First-principles data

compound & space group & functional & lattice constant a [Å] & lattice constant b [Å] & lattice constant c [Å] & density [g/cm³] & mean distance to the nearest neighbour [Å] & mean distance from Ga to its 6 nearest neighbours [Å] \\
\hline
GaSrP$_{2}$O$_{8}$ & C2/m & r²SCAN & 7.980 & 5.173 & 7.374 & 3.794 & 1.649 & 1.956 \\